* ordered TiNiSi0.75Ge0.25 [No. 6]: RPBE (remark: doubtful: it includes the strain energy of another functional's geometry) energy of mixing from TiNiGe and TiNiSi in the Pnma structure 0.040 meV/atom